With DFT-r2SCAN, we obtain for LaGaTeO6 (P-31c) (at 300 K) a median mean free path (MFP) of heat-conducting phonons of 26 nm, a median v_g (heat carriers) of 2.9 km s⁻¹ and a median lifetime of the phonons responsible for heat conduction of 9.2 ps.
With r²SCAN+rVV10, we obtain for tetragonal magnesium zinc tin arsenide (MgZnSn2As4) (I-4) (calculated at 600 K) a median mean free path (MFP) of heat-conducting phonons of 92 nm, a median v_g (heat carriers) of 2.1 km s⁻¹ and a median lifetime of the phonons responsible for heat conduction of 39 ps.
With DFT-r2SCAN, we obtain for 10H-SiC (P3m1) (calculated at 600 K) a median mean free path (MFP) of heat-conducting phonons of 110 nm, a median v_g (heat carriers) of 6.6 km s⁻¹ and a median lifetime of the phonons responsible for heat conduction of 17 ps.